First-principles data

compound  symmetry  functional  result
BiGaO5C  No. 14  r2SCAN+rVV10  formation enthalpy -1.68 eV/atom
BeGeSb2  No. 122  r2SCAN+rVV10  formation enthalpy 0.02 eV/atom
MnCoBi2O6  No. 15  r2SCAN+U  formation enthalpy -1.51 eV/atom
Sc5Ge2  No. 123  r2SCAN  net magnetization 0.00 μ_B/atom
Sn2Sb2Te5  No. 12  r2SCAN+rVV10  crystal density 6.29 g/cm³; formation energy with respect to competing phases 42 meV per atom; crystal binding energy relative to isolated atoms 2.94 eV/atom; electronic DOS g(EF) 0.18 per eV per atom
hexagonal FeInO3  P63/mmc  r2SCAN  net magnetization 0.00 μ_B/atom
SrFe4Si2P2  C2/m  r2SCAN  crystal density 4.99 g/cm³; formation energy with respect to competing phases 211 meV per atom; crystal binding energy relative to isolated atoms 4.41 eV/atom; electronic DOS g(EF) 0.58 per eV per atom
VMnZnN3  No. 20  r2SCAN  crystal density 5.13 g/cm³; crystal binding energy relative to isolated atoms 4.66 eV/atom
BeFe3WTi  No. 186  r2SCAN  shear modulus G 100 GPa; modulus of elasticity 255 GPa
AuCa4Sb3  No. 12  r2SCAN  volume per atom 32.5 Å³ per atom
LaAu3C3  P-3m1  r2SCAN  formation enthalpy -0.37 eV/atom
FeVO4  I41md  r2SCAN+U  maximum altermagnetic spin splitting 0.62 eV; mean altermagnetic spin-splitting energy ⟨ΔE⟩ 0.107 eV; energy by which the lowest altermagnetic ordering is favored over its best non-AM competitor 8.5 meV per magnetic atom
Sr2CrRuO6  P4/mcc  r2SCAN+U with spin-orbit coupling  angle of spin canting 0.61 °; canting-induced net magnetic moment per magnetic atom 0.036 Bohr magnetons
HfY2Si  No. 62  r2SCAN  volume per atom 25.5 Å³ per atom
Fe4Hf4Ge3Si4  No. 139  r2SCAN  shear modulus G 108 GPa; modulus of elasticity 261 GPa
KNaNpO3  P-1  r2SCAN  volume per atom 15.8 Å³ per atom